Computed values

InSbSe [Cm], sheet, 1 layer
functional: r2SCAN+D3(BJ)
remark: doubtful
ionization energy: 5.43 eV